{"formula": "monoclinic Al2As5GaIn3P", "sg": "Cm", "xc": "DFT (r2SCAN)", "absorption edge at α = 10 μm⁻¹ [eV]": 2.255, "optical reflectivity at a wavelength of 589 nm [%]": 34.20, "n(589 nm)": 3.787, "imaginary part of the refractive index at 589 nm": 0.327, "n(193 nm)": 1.340, "imaginary part of the refractive index at 193 nm": 2.688}
{"formula": "orthorhombic Au2CdSe4Si", "sg": "Pmn21", "xc": "GW (G0W0@HSE06)", "absorption edge at α = 10 μm⁻¹ [eV]": 3.167, "optical reflectivity at a wavelength of 589 nm [%]": 24.11, "n(589 nm)": 2.930, "imaginary part of the refractive index at 589 nm": 0.000, "n(193 nm)": 2.131, "imaginary part of the refractive index at 193 nm": 1.752}
{"formula": "Cu2CdSiTe4", "sg": "Ama2", "xc": "hybrid DFT (HSE06)", "absorption edge at α = 10 μm⁻¹ [eV]": 2.033, "optical reflectivity at a wavelength of 589 nm [%]": 30.18, "n(589 nm)": 3.336, "imaginary part of the refractive index at 589 nm": 0.559, "n(193 nm)": 1.890, "imaginary part of the refractive index at 193 nm": 2.032}
{"formula": "tetragonal O8Si2SnZr", "sg": "I-4", "case": "+1.5% biaxial strain in the (001) plane", "xc": "hybrid DFT (HSE06)", "absorption edge at α = 10 μm⁻¹ [eV]": 5.257, "optical reflectivity at a wavelength of 589 nm [%]": 10.63, "n(589 nm)": 1.967, "imaginary part of the refractive index at 589 nm": 0.000, "n(193 nm)": 2.268, "imaginary part of the refractive index at 193 nm": 0.388}
{"formula": "gamma-TeO2", "sg": "P212121", "case": "+1% uniaxial strain along [001]", "xc": "DFT (PBEsol)", "absorption edge at α = 10 μm⁻¹ [eV]": 3.287, "optical reflectivity at a wavelength of 589 nm [%]": 20.09, "n(589 nm)": 2.624, "imaginary part of the refractive index at 589 nm": 0.000, "n(193 nm)": 2.003, "imaginary part of the refractive index at 193 nm": 1.683, "expt.": "unstrained TeO2 (P41212): refractive index 2.26 (at 633 nm)"}
{"formula": "orthorhombic MnO8Sc2Te", "sg": "Cmmm", "case": "spins alternating (010) planes", "xc": "hybrid DFT (HSE06)", "absorption edge at α = 10 μm⁻¹ [eV]": 3.559, "optical reflectivity at a wavelength of 589 nm [%]": 14.94, "n(589 nm)": 2.260, "imaginary part of the refractive index at 589 nm": 0.000, "n(193 nm)": 2.184, "imaginary part of the refractive index at 193 nm": 0.934}
{"formula": "monoclinic zinc nitride ZnN6", "sg": "C2", "case": "at 2 GPa", "xc": "hybrid DFT (HSE06)", "absorption edge at α = 10 μm⁻¹ [eV]": 5.034, "optical reflectivity at a wavelength of 589 nm [%]": 10.84, "n(589 nm)": 1.982, "imaginary part of the refractive index at 589 nm": 0.000, "n(193 nm)": 2.827, "imaginary part of the refractive index at 193 nm": 1.362}
{"formula": "orthorhombic ZnSiN2", "sg": "Pna21", "xc": "hybrid DFT (HSE06)", "absorption edge at α = 10 μm⁻¹ [eV]": 6.210, "optical reflectivity at a wavelength of 589 nm [%]": 12.31, "n(589 nm)": 2.081, "imaginary part of the refractive index at 589 nm": 0.000, "n(193 nm)": 2.703, "imaginary part of the refractive index at 193 nm": 0.207, "expt.": "ZnSiN2 (Pna21): refractive index 2.179 (film, at 676.4 nm, in the basal plane, TE min guided mode, assumed to be n_x)"}
{"formula": "trigonal AgCl6RbSi", "sg": "P312", "xc": "TASK", "absorption edge at α = 10 μm⁻¹ [eV]": 6.487, "optical reflectivity at a wavelength of 589 nm [%]": 5.377, "n(589 nm)": 1.604, "imaginary part of the refractive index at 589 nm": 0.000, "n(193 nm)": 1.890, "imaginary part of the refractive index at 193 nm": 0.115}
{"formula": "triclinic Se", "sg": "P-1", "case": "at 1 GPa", "xc": "TM", "absorption edge at α = 10 μm⁻¹ [eV]": 1.482, "optical reflectivity at a wavelength of 589 nm [%]": 38.40, "n(589 nm)": 3.638, "imaginary part of the refractive index at 589 nm": 1.453, "n(193 nm)": 1.787, "imaginary part of the refractive index at 193 nm": 1.279, "expt.": "Se (amorphous) at ambient pressure: refractive index 2.45 (at about 1-5 um)"}
{"formula": "monoclinic FeO4S", "sg": "C2/c", "case": "on the lattice of CuSO4", "xc": "DFT (PBEsol)", "absorption edge at α = 10 μm⁻¹ [eV]": 3.347, "optical reflectivity at a wavelength of 589 nm [%]": 8.736, "n(589 nm)": 1.839, "imaginary part of the refractive index at 589 nm": 0.023, "n(193 nm)": 1.888, "imaginary part of the refractive index at 193 nm": 0.189}
{"formula": "trigonal HfPtS3Te", "sg": "P3m1", "case": "+3% uniaxial strain along [0001]", "xc": "hybrid DFT (HSE06)", "absorption edge at α = 10 μm⁻¹ [eV]": 1.762, "optical reflectivity at a wavelength of 589 nm [%]": 40.38, "n(589 nm)": 3.705, "imaginary part of the refractive index at 589 nm": 1.649, "n(193 nm)": 2.521, "imaginary part of the refractive index at 193 nm": 1.919}
{"formula": "NaHSe", "sg": "Cc", "xc": "B3PW91", "absorption edge at α = 10 μm⁻¹ [eV]": 5.144, "optical reflectivity at a wavelength of 589 nm [%]": 7.456, "n(589 nm)": 1.751, "imaginary part of the refractive index at 589 nm": 0.000, "n(193 nm)": 2.387, "imaginary part of the refractive index at 193 nm": 0.571}
{"formula": "tetragonal Cd5S4Se", "sg": "I4/m", "xc": "mBJ", "absorption edge at α = 10 μm⁻¹ [eV]": 3.403, "optical reflectivity at a wavelength of 589 nm [%]": 21.55, "n(589 nm)": 2.733, "imaginary part of the refractive index at 589 nm": 0.002, "n(193 nm)": 1.769, "imaginary part of the refractive index at 193 nm": 1.740}
{"formula": "cubic lead aluminum tantalum oxide Pb2AlTaO6", "sg": "Fm-3m", "xc": "mBJ", "absorption edge at α = 10 μm⁻¹ [eV]": 4.682, "optical reflectivity at a wavelength of 589 nm [%]": 15.88, "n(589 nm)": 2.325, "imaginary part of the refractive index at 589 nm": 0.000, "n(193 nm)": 2.604, "imaginary part of the refractive index at 193 nm": 1.912}
{"formula": "rhombohedral magnesium lutetium hafnium oxide MgLu2HfO6", "sg": "R3", "xc": "DFT (r2SCAN)", "absorption edge at α = 10 μm⁻¹ [eV]": 5.696, "optical reflectivity at a wavelength of 589 nm [%]": 11.42, "n(589 nm)": 2.021, "imaginary part of the refractive index at 589 nm": 0.000, "n(193 nm)": 2.772, "imaginary part of the refractive index at 193 nm": 0.775}
{"formula": "orthorhombic SeTe7Zn8", "sg": "Pmm2", "xc": "DFT (r2SCAN)", "absorption edge at α = 10 μm⁻¹ [eV]": 2.829, "optical reflectivity at a wavelength of 589 nm [%]": 26.78, "n(589 nm)": 3.139}
{"formula": "rhombohedral lanthanum lead iodide La2PbI2", "sg": "R-3m", "case": "+1% biaxial strain in the (001) plane", "xc": "GW (G0W0@r²SCAN)", "absorption edge at α = 10 μm⁻¹ [eV]": 1.057, "optical reflectivity at a wavelength of 589 nm [%]": 27.16, "n(589 nm)": 2.517, "imaginary part of the refractive index at 589 nm": 1.206, "n(193 nm)": 1.641, "imaginary part of the refractive index at 193 nm": 1.669}
{"formula": "Ca6W2N6O", "sg": "R-3", "case": "at 9 GPa", "xc": "DD-r²SCANH", "absorption edge at α = 10 μm⁻¹ [eV]": 2.740, "optical reflectivity at a wavelength of 589 nm [%]": 20.74, "n(589 nm)": 2.672, "imaginary part of the refractive index at 589 nm": 0.000, "n(193 nm)": 2.447, "imaginary part of the refractive index at 193 nm": 1.224}
{"formula": "CsRbSn2O3", "sg": "R-3m", "xc": "BEEF-vdW", "absorption edge at α = 10 μm⁻¹ [eV]": 2.633, "optical reflectivity at a wavelength of 589 nm [%]": 17.06, "n(589 nm)": 2.371, "imaginary part of the refractive index at 589 nm": 0.266, "n(193 nm)": 1.546, "imaginary part of the refractive index at 193 nm": 0.805}
{"formula": "hexagonal bismuth fluoride BiF3", "sg": "P63/mmc", "xc": "DFT (r2SCAN)", "absorption edge at α = 10 μm⁻¹ [eV]": 5.886, "optical reflectivity at a wavelength of 589 nm [%]": 10.19, "n(589 nm)": 1.938, "imaginary part of the refractive index at 589 nm": 0.000, "n(193 nm)": 2.797, "imaginary part of the refractive index at 193 nm": 0.965, "expt.": "BiF3 (phase not stated): refractive index 1.74 (at 589 nm)"}
{"formula": "monoclinic HI3", "sg": "P21/m", "xc": "ωB97X", "absorption edge at α = 10 μm⁻¹ [eV]": 5.973, "optical reflectivity at a wavelength of 589 nm [%]": 9.516, "n(589 nm)": 1.892, "imaginary part of the refractive index at 589 nm": 0.000, "n(193 nm)": 2.269, "imaginary part of the refractive index at 193 nm": 0.111}
{"formula": "stannite Cu2GeS4Zn", "case": "+3% shear strain between [001] and [100]", "xc": "DFT (r2SCAN)", "absorption edge at α = 10 μm⁻¹ [eV]": 1.849, "optical reflectivity at a wavelength of 589 nm [%]": 26.44, "n(589 nm)": 2.973, "imaginary part of the refractive index at 589 nm": 0.618, "n(193 nm)": 2.431, "imaginary part of the refractive index at 193 nm": 1.559, "expt.": "unstrained Cu2GeS4Zn (phase not stated): refractive index 2.65 (at 886 nm, at photon energy 1.4 eV)"}
{"formula": "tetragonal CdHgSe8Si2Tl4", "sg": "P-42m", "case": "on the lattice of Tl4CdHgSi2Te8", "xc": "SOGGA11-X", "absorption edge at α = 10 μm⁻¹ [eV]": 3.656, "optical reflectivity at a wavelength of 589 nm [%]": 17.85, "n(589 nm)": 2.463, "n(193 nm)": 2.371, "imaginary part of the refractive index at 193 nm": 1.431}